Calculations on the O-site F dopant in amorphous InGaZnO (In/Ga/Zn = 1/1/2) (Fermi level at Ec, μ referenced to ½E[F2] and ½E[O2]) with DD-PBE0 (remark: a learned potential made the glass; not checked against measurements) yield a standard deviation of the defect formation energy across sites (q = +1) of 0.26 eV.

With HSE06, we obtain for an O vacancy occupied by a single H atom in amorphous In-Ga-Zn-O (In:Ga:Zn = 3:1:1) (Fermi level at Ec, μ referenced to ½E[O2] and ½E[H2]) (remark: a learned potential made the glass; not checked against measurements) a standard deviation of the defect formation energy across sites (q = +1) of 0.43 eV.

With r2SCAN, we obtain for oxygen interstitial defect in amorphous In-Ga-Zn oxide of metal composition In:Ga:Zn = 10:1:1 (EF at the CBM, referenced to ½O2) (remark: a learned potential made the glass; not checked against measurements, and a related check on crystals missed) a standard deviation of the defect formation energy across sites (q = 0) of 0.16 eV and a standard deviation of the defect formation energy across sites (q = -2) of 0.33 eV.

With DD-PBE0, we obtain for an O vacancy in amorphous InGaZnO4 (cooled at 270 K/ps) (Fermi level at the conduction band minimum, against ½O2) (remark: a learned potential made the glass; not checked against measurements) a standard deviation of the defect formation energy across sites (q = +2) of 0.74 eV.